Formula, System, Functional, Remark, Intrinsic coercive field from the path's steepest slope (forward) [MV/cm], Intrinsic coercive field from the path's steepest slope (backward) [MV/cm]
"La/H co-substituted polar orthorhombic HfO2, La at 6.25% of the cation sublattice and H at 3.12% of the anion sublattice", "no applied stress, Hf30La2O62H2 quasirandom supercell (one configuration), homogeneous reversal via polar-spacer layer interchange", DFT-r2SCAN, the same calculation in r2SCAN+rVV10 missed its lab check; real films switch at far lower fields, 14.9, 10.1